Calculated properties

PBE+rVV10L gives the (010) surface of orthorhombic PtSi [Pnma] (5.4 Å film) a work function of 4.9 eV. In the lab, PtSi (Pnma) shows a work function of 5.4 eV (300 K). PBEsol gives CoNiAl$_2$ (100) [P2$_1$] (film thickness 4.6 Å) a surface energy of 2.1 J/m². BLYP predicts that Al$_4$Zr$_2$C$_5$ [R$\bar{3}$m] has a density of states within about 0.4 eV of the Fermi level of 0.159 states/eV per atom. PBE predicts that the (100) surface of PtPdSi2 [Pmn21] (3.6 Å film) has a work function of 4.9 eV. LDA gives iron sulfarsenide (100) [P2$_1$/c] (film thickness 10.4 Å) (remark: doubtful) an ionization potential of 5.1 eV. LDA gives an indium substitutional on tin (InSn) (site 2 of 2) in tin monocarbide [P6$_3$mc] (substitution level 1/16) (remark: doubtful: it includes the strain energy of another functional's geometry) a substitution energy of 1.1 eV. LDA gives NbSiC$_2$ [P6$_3$mc] a volume of 12 Å³ per atom. revPBE+D3(BJ) predicts that a free-standing 2D crystal of BiSb$_3$S$_3$Te$_3$ (remark: doubtful) has an ionization potential of 4.8 eV.